First-principles data

crystal  space group  theory  remark  formation energy referenced to the C2/m phases of PdPt6 and PdFe6 [meV atom⁻¹]
monoclinic PdFePt5  No. 8  EAM (force field)  doubtful: the cell and its end members may not have kept one structure  -135.5